bare RuO2(110), ordered monolayer of the thiol C8H18S (R-SH → RS* + H*, R = octyl, H* on a surface anion), 3.4 molecules per nm², 2 per cell / r2SCAN+rVV10 on rev-vdW-DF2 geometries (remark: this kind of calculation missed its lab check; r2SCAN+rVV10's magnetism here may be an artefact; such changes were mostly too negative; without spin, though the layer may be magnetic) / ΔWF upon coating: -0.75 eV
clean wurtzite ZnO(10$\bar{1}$0), ordered monolayer of the phosphonic acid C12H27O3P (R-PO(OH)2 → RPO3H* + H*, R = dodecyl, H* on a surface anion), 2.98 molecules/nm², 1 per cell / r2SCAN+rVV10 on rev-vdW-DF2 geometries (remark: this kind of calculation missed its lab check; such changes were mostly too negative) / work function shift relative to the uncoated surface, from the vacuum potential step in the absence of band bending: -0.53 eV
uncoated GaN(10$\bar{1}$0) substrate, ordered monolayer of the alcohol C4H10O (R-OH → RO* + H*, R = butyl, H* on a surface anion), 3.04 molecules/nm², 1 per cell / r2SCAN+rVV10 on rev-vdW-DF2 geometries (remark: this kind of calculation missed its lab check; such changes were mostly too negative) / work function shift relative to the uncoated surface, from the vacuum potential step in the absence of band bending: -0.30 eV
bare Ni(111), ordered monolayer of the alkyne C8H6 (R-C≡CH → RCC* + ½ H2, R = phenyl), 4.81 molecules per nm², 2 per cell / r2SCAN+rVV10 on rev-vdW-DF2 geometries (remark: this kind of calculation missed its lab check; such changes were mostly too negative) / ΔWF upon coating: -1.16 eV
bare rutile GeO2(110), ordered monolayer of the carboxylic acid C19H38O2 (R-COOH → RCOO* + H*, R = octadecyl, H* on a surface anion), 4.2 molecules per nm², 3 per cell / r2SCAN+rVV10 on rev-vdW-DF2 geometries (remark: this kind of calculation missed its lab check; sensitive to the slab's thickness; such changes were mostly too negative) / work function shift relative to the uncoated surface, from the vacuum potential step in the absence of band bending: -1.74 eV
bare RuAl(110), ordered monolayer of the amine C18H39N (R-NH2 → RNH2*, R = octadecyl), 5.32 molecules per nm², 2 per cell / optB88-vdW on rev-vdW-DF2 geometries (remark: this kind of calculation missed its lab check; r2SCAN+rVV10's magnetism here may be an artefact; such changes were mostly too negative; noisy by about 0.05 eV; its size may be too small, as electrons may leak into the layer) / ΔWF upon coating: -3.19 eV
bare Cu(110) surface, ordered monolayer of the thiol C12H26S (R-SH → RS* + ½ H2, R = dodecyl), 3.72 molecules/nm², 1 per cell / optB88-vdW on rev-vdW-DF2 geometries (remark: this kind of calculation missed its lab check; without the metal adatoms that real thiolates bind; such changes were mostly too negative; noisy by about 0.05 eV; a thicker slab binds a little more weakly) / ΔWF upon coating: -0.74 eV
bare tetragonal SrTiO3(001), TiO2-ended, ordered monolayer of the alcohol C4H10O (R-OH → RO* + H*, R = butyl, H* on a surface anion), 3.3 molecules per nm², 1 per cell / optB88-vdW on rev-vdW-DF2 geometries (remark: this kind of calculation missed its lab check; such changes were mostly too negative) / work function shift relative to the uncoated surface, from the vacuum potential step in the absence of band bending: -0.69 eV